ordered GaSe0.5S0.5 (space group P6_3mc, hexagonal), -0.5% biaxial strain in the (0001) plane by PBE+D3(BJ) (remark: doubtful) → conduction-band effective mass 0.16 m_e
B3P2As (space group Imm2) by PBEsol → formation energy -0.3 eV atom⁻¹
MoRh3 (space group Pm-3m, cubic) by r2SCAN → density of electronic states g(E) within roughly 0.2 eV on either side of the Fermi level 0.894 states/eV per atom, ⟨vF⟩ 3.974 10⁵ m/s, Voigt–Reuss–Hill shear modulus 160.1 GPa, modulus of elasticity (Hill average) 406.4 GPa, elastic stiffness constant C11 459.3 GPa, elastic stiffness constant C12 210.8 GPa
TaNbO5 (space group Pm, monoclinic) by vdW-DF-cx (remark: doubtful) → conduction-band effective mass 0.51 m_e
Cu2CdSnTe4 (space group I-42m), at 1.5 GPa by PET-OMAD-S (machine-learned potential) → atomic volume 29 Å^3/atom
Zr3GeO8 (space group Pmmm), +2% uniaxial strain along [010] by rigid-ion Morse (force field) → strain energy per atom 5.992 meV atom⁻¹, uniaxial stress (+ tensile, − compressive) 7.860 GPa
ordered PbS0.25Se0.75 (space group R-3m, rhombohedral) by SevenNet-0 (machine-learned potential) → atomic volume 29 Å^3/atom
Si2GeC (space group Cm, monoclinic), at 8 GPa by PET-OMat-S (machine-learned potential) → atomic volume 14 Å^3/atom